La5Si2Bi (space group I4/mcm)
functional: r²SCAN
C11: 101 GPa
C12: 31.3 GPa
C13: 35.1 GPa
C33: 58.6 GPa
C44: 22.4 GPa
C66: 21.7 GPa